Calculated properties

[r²SCAN] Pd2V8O15 in C2/c, no. 15: formation energy = -2.3 eV/atom
[r²SCAN] Sc2CoZn in P4/mmm, no. 123: net magnetization = 0.0 Bohr magnetons per atom
[r2SCANh] RhSbAs in P2_1/c, no. 14: average volume per atom = 19 A^3/atom
[r2SCAN+U] β′-MoO3 in P21/c: D_calc = 4.47 g cm⁻³, energy relative to competing phases = -37 meV per atom; vs experimental value: MoO3 (molybdite, orthorhombic, Pnma): density 4.692 g/cm³ (294 K)
[r²SCAN] CrB-type LaGa: D_calc = 6.17 g cm⁻³, energy relative to competing phases = -14 meV per atom, E_coh = 4.08 eV/atom, density of states at the Fermi energy = 0.65 per eV per atom
[r2SCAN+U] orthorhombic vanadium pentoxide in Pmmn, no. 59: shear modulus of elasticity = 34.7 GPa, E-modulus = 88 GPa
[r²SCAN] MnFeAl4 in P4/mmm, no. 123: formation energy = -0.2 eV/atom
[r2SCAN+U] MgMnF5 in P-1, no. 2: formation energy = -3.2 eV/atom
[G0W0@r2SCAN (with r2SCAN's spin-orbit coupling added)] SbAsSe3 in Pnma: minimum vertical band gap from one-shot GW with spin-orbit coupling = 0.98 eV, theoretical offset of the smallest direct gap above the band gap in G0W0 with SOC = 0.01 eV
[r2SCANh] MgV2O5 in Cmcm: r2SCANh band gap = 3.07 eV, ΔE_g (smallest vertical gap minus band gap, r²SCANh) = 0.03 eV
[HSE06] K4BeAs2 in R-3m: theoretical band gap E_g = 1.6 eV
[r2SCAN+U] V2F7 in C2/c, no. 15: net magnetization = 0.0 Bohr magnetons per atom
[r2SCAN+rVV10] LiBH3 in P2_1/c, no. 14: D_calc = 0.95 g cm⁻³, energy relative to competing phases = 18 meV per atom, E_coh = 3.35 eV/atom
[r²SCAN] V3GeC in Cmcm, no. 63: bulk elastic modulus = 212 GPa
[r²SCAN] Mn3Ni in I4/mmm, no. 139: maximum local moment m_max = 3.57 μ_B, volume magnetization μ_0M = 0.92 T, magnitude of the spin polarization at the Fermi level = 27 %, energy by which FM order is favored over the best competing order = -126 meV per magnetic atom
[r²SCAN] Co4Zn3 in I4/mmm: formation energy = 0.0 eV/atom